We ran harmonic transition-state theory on rev-vdW-DF2 on HCOOH* + Cl* -> HCOO* + HCl* on Cu (111) (remark: this method missed its lab check on barriers) and found that its base-10 logarithm of the per-site forward rate constant in s⁻¹ at 200 °C and unit coverages is 6.2, its base-10 logarithm of the per-site forward rate constant in s⁻¹ at 300 °C and unit coverages is 7.4, its base-10 logarithm of the per-site forward rate constant in s⁻¹ at 400 °C and unit coverages is 8.3 and its common logarithm of the rate constant of the back reaction in s⁻¹ per site, at 300 °C and unit coverages is 12.0.